Relaxed structures from a DFT study of SiMe3Cl adsorbed on α-quartz SiO2(0001) with 9.7 F per nm²

They can include metastable forms and reference structures, such as a clean host or a free molecule. Learned potentials proposed many of the starting structures, and made any amorphous part.

A slab (C3ClF14H23O70Si36), relaxed in r2SCAN+rVV10 with the first 56 atoms held:
147
Lattice="12.8783 0 0 -6.4392 11.153 0 0 0 31" pbc="T T F"
O 4.898 0.035 5
H 0.004 0.703 5.009
O 0.299 1.628 5
H 8.283 2.296 5.009
O 8.578 3.221 5
H 3.683 3.89 5.009
O 3.978 4.815 5
H -0.916 5.483 5.009
O -0.621 6.408 5
H 7.363 7.076 5.009
O 7.658 8.001 5
H 2.764 8.669 5.009
O 3.058 9.595 5
H -1.836 10.263 5.009
H 6.634 0.006 5.192
H 2.035 1.599 5.192
H 10.314 3.192 5.192
H 5.714 4.786 5.192
H 1.115 6.379 5.192
H -3.485 7.972 5.192
H 4.794 9.565 5.192
O 7.541 0.274 5.441
O 2.942 1.867 5.441
O -1.658 3.46 5.441
O 6.621 5.053 5.441
O 2.022 6.647 5.441
O -2.578 8.24 5.441
O 5.701 9.833 5.441
Si 4.106 0.968 6.098
Si -0.493 2.562 6.098
Si 7.786 4.155 6.098
Si 3.187 5.748 6.098
Si -1.413 7.341 6.098
Si 6.866 8.935 6.098
Si 2.267 10.528 6.098
O 9.677 0.513 6.697
O 5.077 2.107 6.697
O 0.478 3.7 6.697
O 8.757 5.293 6.697
O 4.157 6.887 6.697
O -0.442 8.48 6.697
O -5.042 10.073 6.697
O -0.869 1.538 7.291
O 7.41 3.131 7.291
O 2.81 4.724 7.291
O -1.789 6.317 7.291
O 6.49 7.911 7.291
O 1.891 9.504 7.291
O -2.709 11.097 7.291
Si 10.744 0.739 7.89
Si 6.144 2.333 7.89
Si 1.545 3.926 7.89
Si -3.054 5.519 7.89
Si 5.224 7.113 7.89
Si 0.625 8.706 7.89
Si -3.974 10.299 7.89
O 6.634 0.921 8.493
O 2.042 2.516 8.494
O 10.33 4.106 8.479
O 5.708 5.701 8.498
O 1.122 7.296 8.49
O -3.48 8.886 8.49
O 4.802 10.482 8.492
O 10.041 1.574 9.082
O 5.445 3.169 9.087
O 0.847 4.765 9.084
O 9.129 6.352 9.089
O 4.524 7.95 9.084
O -0.073 9.544 9.087
O -4.667 11.134 9.088
Si 1.716 1.476 9.688
Si 9.996 3.072 9.674
Si 5.388 4.662 9.695
Si 0.799 6.259 9.688
Si -3.803 7.849 9.687
Si 4.475 9.444 9.687
Si -0.124 11.038 9.693
O 4.855 0.15 10.325
O 0.242 1.727 10.291
O 8.528 3.352 10.275
O 3.926 4.915 10.329
O -0.666 6.527 10.305
O 7.607 8.107 10.301
O 3.011 9.709 10.305
O 7.412 0.084 10.863
O 2.801 1.67 10.872
O -1.8 3.26 10.858
O 6.483 4.857 10.868
O 1.89 6.456 10.863
O -2.715 8.045 10.867
O 5.564 9.631 10.867
Si 4.11 0.974 11.502
Si -0.485 2.561 11.472
Si 7.799 4.154 11.474
Si 3.187 5.747 11.505
Si -1.405 7.343 11.49
Si 6.871 8.924 11.488
Si 2.278 10.531 11.49
O 0.505 3.696 12.043
O 9.699 0.507 12.097
O 5.082 2.106 12.118
O 8.772 5.284 12.091
O 4.172 6.876 12.106
O -0.433 8.479 12.099
O -5.028 10.059 12.087
O -0.86 1.567 12.688
O 7.439 3.118 12.655
O 2.782 4.763 12.717
O -1.787 6.334 12.688
O 6.494 7.919 12.691
O 1.891 9.525 12.69
O -2.723 11.127 12.708
Si 10.821 0.661 13.242
Si 6.238 2.235 13.234
Si -2.987 5.43 13.24
Si 0.688 8.628 13.246
Si -3.923 10.216 13.245
Si 1.56 3.88 13.251
Si 5.296 7.015 13.251
F 6.791 0.81 13.611
F 10.461 4.019 13.635
F 5.871 5.603 13.636
F 1.258 7.218 13.644
F 4.958 10.405 13.64
F 2.107 2.471 13.693
F -3.347 8.812 13.658
F 10.193 1.283 14.53
F 5.672 2.869 14.542
F 0.807 4.525 14.456
F 9.262 6.054 14.527
F 4.678 7.641 14.541
F 0.059 9.256 14.531
F -4.578 10.839 14.522
H 3.85 1.111 15.558
H 0.914 1.95 15.907
Cl 3.389 4.33 16.298
C 3.969 1.21 16.637
H 5.02 1.412 16.847
C 1.08 2.209 16.953
H 3.703 0.254 17.095
H 0.451 3.066 17.2
Si 2.873 2.562 17.29
H 0.752 1.36 17.56
C 3.17 2.872 19.099
H 4.212 3.131 19.288
H 2.546 3.69 19.463
H 2.931 1.979 19.682

A slab (C3ClF14H23O70Si36), relaxed in r2SCAN+rVV10 with the first 56 atoms held:
147
Lattice="12.8783 0 0 -6.4392 11.153 0 0 0 31" pbc="T T F"
O 4.898 0.035 5
H 0.004 0.703 5.009
O 0.299 1.628 5
H 8.283 2.296 5.009
O 8.578 3.221 5
H 3.683 3.89 5.009
O 3.978 4.815 5
H -0.916 5.483 5.009
O -0.621 6.408 5
H 7.363 7.076 5.009
O 7.658 8.001 5
H 2.764 8.669 5.009
O 3.058 9.595 5
H -1.836 10.263 5.009
H 6.634 0.006 5.192
H 2.035 1.599 5.192
H 10.314 3.192 5.192
H 5.714 4.786 5.192
H 1.115 6.379 5.192
H -3.485 7.972 5.192
H 4.794 9.565 5.192
O 7.541 0.274 5.441
O 2.942 1.867 5.441
O -1.658 3.46 5.441
O 6.621 5.053 5.441
O 2.022 6.647 5.441
O -2.578 8.24 5.441
O 5.701 9.833 5.441
Si 4.106 0.968 6.098
Si -0.493 2.562 6.098
Si 7.786 4.155 6.098
Si 3.187 5.748 6.098
Si -1.413 7.341 6.098
Si 6.866 8.935 6.098
Si 2.267 10.528 6.098
O 9.677 0.513 6.697
O 5.077 2.107 6.697
O 0.478 3.7 6.697
O 8.757 5.293 6.697
O 4.157 6.887 6.697
O -0.442 8.48 6.697
O -5.042 10.073 6.697
O -0.869 1.538 7.291
O 7.41 3.131 7.291
O 2.81 4.724 7.291
O -1.789 6.317 7.291
O 6.49 7.911 7.291
O 1.891 9.504 7.291
O -2.709 11.097 7.291
Si 10.744 0.739 7.89
Si 6.144 2.333 7.89
Si 1.545 3.926 7.89
Si -3.054 5.519 7.89
Si 5.224 7.113 7.89
Si 0.625 8.706 7.89
Si -3.974 10.299 7.89
O 6.635 0.922 8.496
O 2.042 2.515 8.489
O 10.319 4.106 8.489
O 5.723 5.702 8.49
O 1.117 7.293 8.489
O -3.477 8.889 8.493
O 4.805 10.48 8.487
O 10.046 1.574 9.087
O 5.445 3.17 9.085
O 0.844 4.761 9.086
O 9.131 6.355 9.088
O 4.523 7.948 9.084
O -0.072 9.543 9.087
O -4.672 11.137 9.085
Si 1.72 1.479 9.687
Si 9.992 3.07 9.686
Si 5.395 4.665 9.686
Si 0.792 6.257 9.686
Si -3.804 7.85 9.689
Si 4.475 9.444 9.682
Si -0.126 11.037 9.694
O 4.852 0.142 10.322
O 0.255 1.746 10.305
O 8.526 3.335 10.301
O 3.929 4.931 10.299
O -0.672 6.522 10.308
O 7.604 8.107 10.296
O 3.008 9.714 10.292
O 7.407 0.076 10.87
O 2.813 1.675 10.861
O -1.797 3.263 10.865
O 6.481 4.855 10.868
O 1.886 6.453 10.86
O -2.719 8.043 10.873
O 5.56 9.632 10.864
Si 4.108 0.963 11.503
Si -0.487 2.564 11.487
Si 7.789 4.148 11.49
Si 3.193 5.75 11.484
Si -1.409 7.34 11.494
Si 6.872 8.929 11.482
Si 2.276 10.523 11.486
O 9.693 0.499 12.1
O 5.084 2.09 12.12
O 0.482 3.704 12.095
O 8.764 5.282 12.097
O 4.169 6.882 12.093
O -0.43 8.467 12.107
O -5.028 10.062 12.075
O -0.865 1.555 12.688
O 7.411 3.137 12.686
O 2.814 4.74 12.683
O -1.794 6.331 12.693
O 6.494 7.923 12.685
O 1.905 9.5 12.676
O -2.734 11.113 12.698
Si 10.816 0.65 13.243
Si 1.616 3.834 13.231
Si -2.996 5.431 13.246
Si 5.29 7.028 13.24
Si 0.714 8.59 13.235
Si 6.214 2.238 13.258
Si -3.947 10.238 13.261
F 6.798 0.831 13.646
F 2.186 2.413 13.595
F 10.453 4.021 13.646
F 5.853 5.615 13.643
F 1.287 7.167 13.591
F 4.952 10.394 13.641
F -3.403 8.834 13.71
F 10.192 1.273 14.533
F 5.606 2.888 14.542
F 1.003 4.434 14.538
F 9.251 6.057 14.531
F 4.662 7.657 14.526
F -4.668 10.895 14.484
F 0.124 9.184 14.551
Cl -1.826 11.108 16.012
H 1.859 1.967 16.092
H 3.278 2.963 16.44
C 2.568 2.253 16.869
H -4.83 10.292 17.227
Si 3.442 0.76 17.543
H 2.016 2.764 17.663
C -4.196 10.592 18.063
H -3.672 9.706 18.427
H 5.334 1.956 18.585
C 4.609 1.212 18.918
H -4.843 10.956 18.865
H 5.16 0.339 19.271
H 4.058 1.631 19.764

A slab (C3ClF14H23O70Si36), relaxed in r2SCAN+rVV10 with the first 56 atoms held:
147
Lattice="12.8783 0 0 -6.4392 11.153 0 0 0 31" pbc="T T F"
O 4.898 0.035 5
H 0.004 0.703 5.009
O 0.299 1.628 5
H 8.283 2.296 5.009
O 8.578 3.221 5
H 3.683 3.89 5.009
O 3.978 4.815 5
H -0.916 5.483 5.009
O -0.621 6.408 5
H 7.363 7.076 5.009
O 7.658 8.001 5
H 2.764 8.669 5.009
O 3.058 9.595 5
H -1.836 10.263 5.009
H 6.634 0.006 5.192
H 2.035 1.599 5.192
H 10.314 3.192 5.192
H 5.714 4.786 5.192
H 1.115 6.379 5.192
H -3.485 7.972 5.192
H 4.794 9.565 5.192
O 7.541 0.274 5.441
O 2.942 1.867 5.441
O -1.658 3.46 5.441
O 6.621 5.053 5.441
O 2.022 6.647 5.441
O -2.578 8.24 5.441
O 5.701 9.833 5.441
Si 4.106 0.968 6.098
Si -0.493 2.562 6.098
Si 7.786 4.155 6.098
Si 3.187 5.748 6.098
Si -1.413 7.341 6.098
Si 6.866 8.935 6.098
Si 2.267 10.528 6.098
O 9.677 0.513 6.697
O 5.077 2.107 6.697
O 0.478 3.7 6.697
O 8.757 5.293 6.697
O 4.157 6.887 6.697
O -0.442 8.48 6.697
O -5.042 10.073 6.697
O -0.869 1.538 7.291
O 7.41 3.131 7.291
O 2.81 4.724 7.291
O -1.789 6.317 7.291
O 6.49 7.911 7.291
O 1.891 9.504 7.291
O -2.709 11.097 7.291
Si 10.744 0.739 7.89
Si 6.144 2.333 7.89
Si 1.545 3.926 7.89
Si -3.054 5.519 7.89
Si 5.224 7.113 7.89
Si 0.625 8.706 7.89
Si -3.974 10.299 7.89
O 6.634 0.922 8.497
O 2.042 2.515 8.489
O 10.32 4.106 8.488
O 5.723 5.702 8.49
O 1.116 7.293 8.489
O -3.478 8.889 8.494
O 4.804 10.48 8.486
O 10.047 1.573 9.088
O 5.446 3.17 9.085
O 0.845 4.762 9.087
O 9.131 6.354 9.088
O 4.522 7.947 9.084
O -0.071 9.543 9.088
O -4.672 11.137 9.085
Si 1.72 1.479 9.688
Si 9.994 3.07 9.686
Si 5.396 4.665 9.686
Si 0.793 6.257 9.688
Si -3.804 7.849 9.69
Si 4.474 9.444 9.682
Si -0.126 11.037 9.695
O 4.853 0.143 10.325
O 0.255 1.746 10.306
O 8.528 3.335 10.3
O 3.93 4.932 10.301
O -0.67 6.522 10.312
O 7.602 8.102 10.296
O 3.008 9.713 10.294
O 7.408 0.078 10.87
O 2.813 1.677 10.861
O -1.796 3.264 10.865
O 6.483 4.856 10.867
O 1.887 6.454 10.861
O -2.719 8.043 10.874
O 5.561 9.633 10.863
Si 4.109 0.966 11.505
Si -0.485 2.564 11.487
Si 7.791 4.149 11.489
Si 3.195 5.752 11.485
Si -1.408 7.341 11.496
Si 6.873 8.931 11.48
Si 2.277 10.524 11.487
O 9.695 0.501 12.098
O 5.085 2.095 12.12
O 0.485 3.704 12.093
O 8.767 5.283 12.096
O 4.172 6.884 12.092
O -0.43 8.47 12.107
O -5.022 10.063 12.064
O -0.863 1.557 12.69
O 7.413 3.138 12.685
O 2.815 4.743 12.685
O -1.794 6.335 12.697
O 6.494 7.931 12.689
O 1.905 9.504 12.679
O -2.734 11.119 12.702
Si 10.817 0.651 13.243
Si 1.617 3.837 13.231
Si -2.996 5.433 13.247
Si 5.292 7.032 13.24
Si 0.712 8.595 13.237
Si 6.214 2.243 13.259
Si -3.95 10.243 13.258
F 6.794 0.835 13.649
F 2.188 2.418 13.598
F 10.455 4.023 13.646
F 5.859 5.62 13.642
F 1.285 7.173 13.597
F 4.953 10.395 13.64
F -3.407 8.841 13.715
F 10.191 1.274 14.533
F 5.608 2.898 14.541
F 1 4.438 14.536
F 9.248 6.056 14.532
F 4.662 7.657 14.527
F -4.688 10.902 14.472
F 0.121 9.192 14.551
Cl -1.855 11.108 16.011
H 1.764 1.882 16.055
H 3.137 2.903 16.496
C 2.433 2.156 16.87
H -4.894 10.164 17.076
Si 3.324 0.663 17.52
H 1.837 2.618 17.662
C -4.289 10.438 17.941
H -3.749 9.55 18.274
H 5.128 1.882 18.686
H -4.964 10.745 18.744
C 4.421 1.096 18.958
H 4.991 0.229 19.294
H 3.822 1.455 19.799

A slab (C3ClF14H23O70Si36), relaxed in r2SCAN+rVV10 with the first 56 atoms held:
147
Lattice="12.8783 0 0 -6.4392 11.153 0 0 0 31" pbc="T T F"
O 4.898 0.035 5
H 0.004 0.703 5.009
O 0.299 1.628 5
H 8.283 2.296 5.009
O 8.578 3.221 5
H 3.683 3.89 5.009
O 3.978 4.815 5
H -0.916 5.483 5.009
O -0.621 6.408 5
H 7.363 7.076 5.009
O 7.658 8.001 5
H 2.764 8.669 5.009
O 3.058 9.595 5
H -1.836 10.263 5.009
H 6.634 0.006 5.192
H 2.035 1.599 5.192
H 10.314 3.192 5.192
H 5.714 4.786 5.192
H 1.115 6.379 5.192
H -3.485 7.972 5.192
H 4.794 9.565 5.192
O 7.541 0.274 5.441
O 2.942 1.867 5.441
O -1.658 3.46 5.441
O 6.621 5.053 5.441
O 2.022 6.647 5.441
O -2.578 8.24 5.441
O 5.701 9.833 5.441
Si 4.106 0.968 6.098
Si -0.493 2.562 6.098
Si 7.786 4.155 6.098
Si 3.187 5.748 6.098
Si -1.413 7.341 6.098
Si 6.866 8.935 6.098
Si 2.267 10.528 6.098
O 9.677 0.513 6.697
O 5.077 2.107 6.697
O 0.478 3.7 6.697
O 8.757 5.293 6.697
O 4.157 6.887 6.697
O -0.442 8.48 6.697
O -5.042 10.073 6.697
O -0.869 1.538 7.291
O 7.41 3.131 7.291
O 2.81 4.724 7.291
O -1.789 6.317 7.291
O 6.49 7.911 7.291
O 1.891 9.504 7.291
O -2.709 11.097 7.291
Si 10.744 0.739 7.89
Si 6.144 2.333 7.89
Si 1.545 3.926 7.89
Si -3.054 5.519 7.89
Si 5.224 7.113 7.89
Si 0.625 8.706 7.89
Si -3.974 10.299 7.89
O 6.642 0.92 8.485
O 2.042 2.515 8.49
O 10.316 4.106 8.49
O 5.72 5.702 8.493
O 1.124 7.294 8.488
O -3.483 8.887 8.495
O 4.803 10.482 8.489
O 10.043 1.574 9.085
O 5.451 3.168 9.088
O 0.844 4.761 9.084
O 9.127 6.356 9.087
O 4.528 7.951 9.086
O -0.075 9.54 9.085
O -4.672 11.136 9.086
Si 1.714 1.478 9.686
Si 9.99 3.069 9.686
Si 5.395 4.664 9.689
Si 0.794 6.256 9.682
Si -3.805 7.85 9.693
Si 4.482 9.446 9.688
Si -0.128 11.037 9.681
O 4.844 0.154 10.29
O 0.247 1.741 10.299
O 8.526 3.334 10.307
O 3.925 4.921 10.299
O -0.673 6.524 10.292
O 7.613 8.112 10.322
O 3.016 9.714 10.305
O 7.398 0.076 10.862
O 2.799 1.67 10.868
O -1.795 3.263 10.861
O 6.481 4.859 10.872
O 1.879 6.444 10.865
O -2.711 8.043 10.868
O 5.575 9.644 10.861
Si 4.111 0.965 11.482
Si -0.488 2.56 11.485
Si 7.79 4.155 11.493
Si 3.191 5.743 11.484
Si -1.402 7.336 11.485
Si 6.869 8.929 11.505
Si 2.271 10.532 11.484
O 9.676 0.524 12.087
O 5.088 2.098 12.089
O 0.489 3.691 12.092
O 8.772 5.282 12.102
O 4.166 6.877 12.08
O -0.423 8.466 12.094
O -5.031 10.054 12.129
O -0.869 1.55 12.685
O 7.404 3.15 12.695
O 2.811 4.735 12.686
O -1.774 6.316 12.678
O 6.464 7.925 12.697
O 1.894 9.526 12.687
O -2.699 11.103 12.677
Si 10.806 0.648 13.227
Si 6.202 2.247 13.242
Si 1.608 3.839 13.24
Si -2.966 5.406 13.234
Si 0.697 8.619 13.24
Si 5.246 7.059 13.265
Si -3.888 10.197 13.253
F 6.774 0.836 13.64
F 2.172 2.426 13.645
F 10.486 3.984 13.594
F 1.273 7.21 13.64
F -3.295 8.791 13.63
F 4.929 10.376 13.587
F 5.793 5.657 13.72
F 10.19 1.25 14.532
F 5.566 2.867 14.527
F 0.978 4.466 14.526
F 9.315 5.999 14.547
F 4.534 7.726 14.486
F 0.068 9.242 14.528
F -4.477 10.845 14.549
H 12.655 0.015 15.996
Cl 7.419 7.991 16.021
H 4.825 10.097 16.228
C 5.669 10.573 16.73
H -4.022 10.639 17.436
H 11.713 0.1 17.489
Si 6.783 9.31 17.511
C -4.564 10.096 18.211
H 5.003 7.812 18.337
H -3.893 9.347 18.634
C 5.879 8.293 18.776
H -4.825 10.805 19.002
H 6.522 7.512 19.186
H 5.54 8.922 19.603
